DFT results

Q: What does DD-PBE0 on HSE06 geometries give for the Si_{Al}-H_{i} associate in α-Al2O3 (charge +1, spin 1/2, about C1 symmetry, nucleus: O with 4 Al at 1.84 to 1.98 Å and 1 H at 2.03 Å, 2.03 Å from the atom with the most spin) (remark: this charge is never the stable one)?
A: The ¹⁷O Fermi contact term is -39.2 MHz, the ¹⁷O anisotropic hfi parameter (A∥ − a)/2 is -9.01 MHz, the eQV_zz/h at the ¹⁷O nucleus is 2.26 MHz and the integrated spin magnetization in the atom's Voronoi volume is 0.048 electrons.

Q: What does PBEsol on HSE06 geometries give for Ni_{Hf} in monoclinic HfO2 (space group P21/c) (charge 0, spin 1, about C1 symmetry, nucleus: O with 3 Hf at 2.04 to 2.18 Å, 4.02 Å from the atom with the most spin) (remark: the ground state is unsure; not a gapped ground state in this method)?
A: The ¹⁷O Fermi contact term is -3.18 MHz, the ¹⁷O anisotropic hfi parameter (A∥ − a)/2 is -5.38 MHz, the eQV_zz/h at the ¹⁷O nucleus is 1.08 MHz and the integrated spin magnetization in the atom's Voronoi volume is 0.067 electrons.

Task: estimate the r2SCAN on HSE06 geometries result for Sn_{Si} in alpha-quartz SiO2 (charge -1, spin 1/2, about C1 symmetry, nucleus: O with 1 Si at 1.58 Å and 1 Sn at 1.98 Å, 1.98 Å from the atom with the most spin) (remark: a lower, rearranged state exists; in a test radical the isotropic part was over 25% off the all-electron value).
Answer: ¹⁷O Fermi contact term -46.3 MHz and ¹⁷O anisotropic hfi parameter (A∥ − a)/2 -6.23 MHz

Q: What does r2SCAN on HSE06 geometries give for Se_{O} in Ga1 In1 O4 Zn1 (space group P2/m) (Ga and Zn ordered in rows, charge +1, spin 1/2, on the O site with 2 Ga and 2 Zn at a mean 2.03 Å, about Cs symmetry, nucleus: O with 1 Ga at 1.86 Å and 2 Zn at 1.97 to 1.99 Å, 2.83 Å from the atom with the most spin, mean of 2 alike) (remark: this charge is never the stable one; in a test radical the isotropic part was over 25% off the all-electron value)?
A: The ¹⁷O Fermi contact term is -38.2 MHz and the ¹⁷O anisotropic hfi parameter (A∥ − a)/2 is -15.8 MHz.

Task: estimate the DD-PBE0 on HSE06 geometries result for N_{i} in m-ZrO2 (charge -2, spin 1/2, about C1 symmetry, nucleus: O with 3 Zr at 2.05 to 2.19 Å and 1 N at 2.20 Å, 2.2 Å from the atom with the most spin) (remark: this charge is never the stable one).
Answer: ¹⁷O Fermi contact term -42.4 MHz, ¹⁷O anisotropic hfi parameter (A∥ − a)/2 -29.6 MHz, eQV_zz/h at the ¹⁷O nucleus 0.92 MHz and integrated spin magnetization in the atom's Voronoi volume 0.172 electrons

Task: estimate the PBEsol on HSE06 geometries result for the N_{O}-Vac_{O} associate in beta-Ga2O3 (charge 0, spin 1/2, on the O site with 3 Ga at a mean 1.91 Å and the O site with 4 Ga at a mean 2.01 Å, about Cs symmetry, nucleus: O with 3 Ga at 1.84 to 1.94 Å, 3.48 Å from the atom with the most spin, mean of 2 alike) (remark: this charge is never the stable one).
Answer: ¹⁷O Fermi contact term -10.0 MHz, ¹⁷O anisotropic hfi parameter (A∥ − a)/2 -1.06 MHz, eQV_zz/h at the ¹⁷O nucleus 6.54 MHz and integrated spin magnetization in the atom's Voronoi volume 0.011 electrons

Task: estimate the r2SCAN on HSE06 geometries result for Ti on Hf's site in HfZrO4 (space group Pc) (polar orthorhombic phase, Hf and Zr in alternate (001) planes, charge -1, spin 1/2, about C1 symmetry, nucleus: O with 1 Ti at 2.03 Å and 2 Zr at 2.03 to 2.15 Å, 2.03 Å from the atom with the most spin) (remark: in a test radical the isotropic part was over 25% off the all-electron value).
Answer: ¹⁷O Fermi contact term 3.83 MHz and ¹⁷O anisotropic hfi parameter (A∥ − a)/2 -0.83 MHz